Calculated properties

DFT (r2SCAN) gives an unsaturated Ga bond with As_2O back-bonds near the interface of Al2O3 on cation-terminated In0.5Ga0.5As(001) (0.5 Å into the In0.5Ga0.5As from interface 1, the upper cation-terminated (001) face of In0.5Ga0.5As against Al2O3, total charge +1, reaction: Ga-H → bare Ga + H in a nearby bond) (remark: one path at one site in one model; the bonds that change differ from those named; a higher saddle may be missing; only H's modes are counted; not checked against measurements) a vibrational zero-point term in the forward activation barrier for ¹H of -0.038 eV, a zero-point energy contribution to the forward reaction barrier for deuterium of -0.027 eV, a zero-point correction to the reverse barrier with hydrogen of -0.045 eV, a ΔZPE‡_rev (D) of -0.032 eV, a reaction ZPE change, products minus reactants, with ¹H of 0.008 eV and a zero-point energy correction to the reaction energy, with deuterium of 0.006 eV.

DFT (r2SCAN) predicts that Ir (Fm-3m) (uniaxial strain ⊥ (111), zero transverse strain) (remark: past the first instability in r2SCAN) has a strain energy at 9% tensile strain of 204.0 meV per atom, a strain energy at 12% tensile strain of 330.4 meV per atom, a strain energy at 15% tensile strain of 468.8 meV per atom, a strain energy at 18% tensile strain of 611.4 meV per atom, a strain energy at 21% tensile strain of 753.3 meV per atom and a strain energy at 24% tensile strain of 891.9 meV per atom.

r2SCAN on HSE06 geometries gives the (N_i–Sb_Si) defect complex in Si (charge +1, spin 1/2, about Cs symmetry, nucleus: Si with 4 Si at 2.34 to 2.36 Å, 5.7 Å from the atom with the most spin, mean of 2 alike) (remark: sensitive to the k-mesh) an atomic spin population (Voronoi partitioning) of 0.012 electrons.

r2SCAN+rVV10 gives a substrate-free HfO2 film with a thickness of 8 cation layers, cut parallel to the (101) plane of the polar Pca21 crystal (polar axis [001], F-substituted surfaces, 2 O per 36 Å² on each face exchanged for 2 F apiece) (remark: the same calculation in HSE06 missed its lab check; it may have no barrier to the lower form; only metastable; the k-mesh can miss a band edge) an IP (bulk VBM, P⁺ surface) of 8.38 eV and a depth of the bulk valence band maximum below the vacuum level of the negative polar face of 10.02 eV.

rev-vdW-DF2 predicts that the band of the Mo-O stretch of O bonded to Mo (one mode per cell) at the reacting site after the step O-H* + MoOCl4 → O-MoOCl3* + HCl on OH-terminated α-cristobalite SiO2(101) with 4.9 single Si-OH groups per nm² (supercell cross-section 1.6 nm²) (remark: the product may have lower forms) has an average length of the stretching bonds of 1.666 Å.

PBE0-D3(BJ)//ωB97X-D3(BJ) predicts that gas-phase dissociative attachment (e + SnH(NH2)2 → NH2⁻ + SnH(NH2)) (remark: not checked against measurements) has a 0 K thermochemical threshold energy of 1.05 eV.

DFT (r2SCAN) gives fcc Cu(110) with one adsorbed Al atom per cell (108 Å² surface cell) (remark: not checked against measurements) a k∥-conserving fraction of electron reflection of 0.62 and an interband reflection fraction for electrons of 0.00.

LAK on r2SCAN geometries predicts that an O atom (bonded to 3 In and 1 Ga; 2.62 Å from the defect) at interstitial H (charge -1; as H on metal; nearest metals Zn at 1.6 Å, Zn at 1.8 Å, In at 2.7 Å, In at 2.7 Å and Zn at 3.2 Å) in amorphous InGaZnO4 (remark: such values missed their lab check; a learned potential made the glass; usually not the lowest form at this charge; includes a lasting rearrangement of the glass) has a ¹⁷O quadrupolar coupling constant C_Q of -2.79 MHz.